Computed values

Ti2Ru2CN (space group I-4m2, No. 119)
functional: PET-OMat-S (machine-learned potential)
lowest ω_opt(Γ) (< 0 if imaginary): 41.31 1/cm

γ-InSe (space group R3m), -3% uniaxial strain along [0001], other dimensions held
functional: LDA
lowest ω_opt(Γ) (< 0 if imaginary): 40.53 1/cm

Zn3HgSTe3 (space group P3m1, No. 156)
functional: PET-OMat-S (machine-learned potential)
lowest ω_opt(Γ) (< 0 if imaginary): 22.18 1/cm

Pd (space group R-3m, No. 166)
functional: MACE-MPA-0 (machine-learned potential)
lowest ω_opt(Γ) (< 0 if imaginary): 64.54 1/cm

GeSi3 (space group R3m, No. 160)
functional: r2SCAN
lowest ω_opt(Γ) (< 0 if imaginary): 101.2 1/cm

LiCa3MgB3N6 (space group R-3m, No. 166), +2.4% biaxial strain in the (0001) plane
functional: PBEsol
lowest ω_opt(Γ) (< 0 if imaginary): 104.9 1/cm
average high-frequency dielectric constant: 4.556
isotropically averaged refractive index n(λ → ∞): 2.135
optical anisotropy Δn (ne − no): -0.035

α-As, -1.2% uniaxial strain along [1-100]
functional: PBE+D4
lowest ω_opt(Γ) (< 0 if imaginary): 164.1 1/cm

SnGeO4 (space group Cmmm), +5.4% shear strain between [001] and [010]
functional: rigid-ion Morse (force field)
lowest ω_opt(Γ) (< 0 if imaginary): 148.8 1/cm

Mg6Se5Te (space group R3)
functional: PET-OMAD-S (machine-learned potential)
lowest ω_opt(Γ) (< 0 if imaginary): 44.84 1/cm

LiPSe2 (space group Cm, No. 8)
functional: r2SCAN
lowest ω_opt(Γ) (< 0 if imaginary): 70.68 1/cm

Rh-Cu compound RhCu3 (space group Cmmm, No. 65), +1.5% biaxial strain in the (001) plane, other dimensions held
functional: PET-OMAD-S (machine-learned potential)
lowest ω_opt(Γ) (< 0 if imaginary): 81.05 1/cm

BaHI (space group P4/nmm, No. 129), +3.38% shear strain between [100] and [001]
functional: LDA
lowest ω_opt(Γ) (< 0 if imaginary): 64.39 1/cm
average high-frequency dielectric constant: 5.022
isotropically averaged refractive index n(λ → ∞): 2.241

hexagonal-diamond Ge (space group P63/mmc, No. 194), +1.2% biaxial strain in the (0001) plane
functional: PBEsol
lowest ω_opt(Γ) (< 0 if imaginary): 50.73 1/cm

magnesium zinc oxide Mg3ZnO4 (space group Pm-3m, No. 221)
functional: LDA
remark: doubtful
lowest ω_opt(Γ) (< 0 if imaginary): 189.5 1/cm

Ti-Al-Ru compound Ti4Al3Ru (space group Im-3m, No. 229)
functional: PBEsol
lowest ω_opt(Γ) (< 0 if imaginary): -51.68 1/cm

Al2PSb (space group R3m, No. 160), at 0.5 GPa
functional: MACE-MPA-0 (machine-learned potential)
lowest ω_opt(Γ) (< 0 if imaginary): 75.65 1/cm

Ti-Ga-Al compound Ti2GaAl (space group Cmmm, No. 65), +0.75% uniaxial strain along [010]
functional: PBE
lowest ω_opt(Γ) (< 0 if imaginary): 128.1 1/cm

tetragonal PtS
functional: PET-MAD-S 1.6 (machine-learned potential)
lowest ω_opt(Γ) (< 0 if imaginary): 107.7 1/cm

lithium gold sulfide LiAuS (space group Fddd, No. 70)
functional: r2SCAN
lowest ω_opt(Γ) (< 0 if imaginary): 23.04 1/cm

nickeline (NiAs) (space group P63/mmc)
functional: PBE
lowest ω_opt(Γ) (< 0 if imaginary): 122.0 1/cm

indium telluride In2Te5 (space group I4/m, No. 87)
functional: PBEsol
lowest ω_opt(Γ) (< 0 if imaginary): 39.27 1/cm

tantalum niobium phosphide TaNbP2 (space group Imm2, No. 44), +1% uniaxial strain along [100]
functional: PBEsol
remark: doubtful: the k-mesh, or the interpolation on it, may be too coarse
lowest ω_opt(Γ) (< 0 if imaginary): 160.7 1/cm

CaGaSiH (space group P3m1, No. 156), on the lattice of CaGaGeH
functional: PET-OMAD-S (machine-learned potential)
lowest ω_opt(Γ) (< 0 if imaginary): 149.5 1/cm

Mg2STe (space group P3m1, No. 156)
functional: PBEsol
lowest ω_opt(Γ) (< 0 if imaginary): 59.80 1/cm